DFT results

r²SCAN on r²SCAN+rVV10 geometries predicts that a free-standing (111) film of 5 cation layers cut from polar orthorhombic (Pca21) Hf0.5Zr0.5O2 (polar axis c, Hf and Zr in alternate planes, with 1 × (O replaced by N on the positive face and H⁺ added on the negative face) per 45 Å² cell) (remark: not checked against measurements) has a reaction energy per pair of surface charges added to the bare film, consuming NH3 and releasing H2O (negative = favorable) of 0.638 eV.